HSE06 hybrid DFT run on Cu2InGaSe4 [I-4] (remark: doubtful: it includes the strain energy of another functional's geometry) finished: formation energy referenced to the I-42m phases of CuInSe2 and CuGaSe2 = -4.422 meV atom⁻¹